Calculated properties

rev-vdW-DF2 gives SiOC(CH3)(CHC(CH3)(O)) adsorbed on Rh(111) a shortest C–Rh bond length between adsorbate and surface of 2.18 Å, a shortest O–Rh bond length between adsorbate and surface of 2.06 Å, a shortest Si–Rh bond length between adsorbate and surface of 2.26 Å, a longest C–C bond in the adsorbed species of 1.51 Å, a length of the longest C-O bond within the adsorbed species of 1.42 Å and a d_O–Si of the adsorbed species of 1.69 Å.